Calculated properties

A defect pair of substitutional sulfur on the carbon site and substitutional vanadium on the silicon site in 4H-silicon carbide (4H polytype, charge +1, spin 1, on the quasi-cubic site of C and the quasi-cubic site of Si, about C3v symmetry, nucleus: V with 4 C at 1.98 to 2.48 Å and 1 S at 2.31 Å, part of the defect and with the most spin) was studied in r²SCAN on HSE06 geometries (remark: not checked against measurements), where its ⁵¹V nuclear quadrupole coupling constant (NQCC) equals -2.47 MHz.